Computed values

low-density amorphous InGaZnO4 (5.24 g/cm³), O atom (bonded to 2 In and 1 Zn at 1.85 to 2.10 Å), quenched sample no. 3, free of defects by HSE06 on r2SCAN geometries (remark: such values missed their lab check; a learned potential made the glass) => ¹⁷O quadrupole coupling C_Q (eQV_zz/h) 5.10 MHz